Calculated properties

Formula & Space group & Method & Result \\
\hline
Hf2TiSe4Te2 & C2/m & optB86b-vdW & computed E$_{gap}$ 0.00 eV \\
TaNi4 & I4/m & PBEsol & volume per atom 11.6 Å³ per atom \\